Simulation summary

Formula	Case	Theory	Remark	Smallest bond length between C of the adsorbate and Mo of the surface [angstrom]	Smallest bond length between H of the adsorbate and Mo of the surface [angstrom]	Length of the longest C-H bond within the adsorbed species [angstrom]
CH2(ads) on CH3-precovered Mo(321) with a CH3 areal density of 7.2 × 10^14 cm⁻²	lateral cell area: 1.11 nm²	rev-vdW-DF2	the search may have missed a lower arrangement of the layer	2.20	1.98	1.17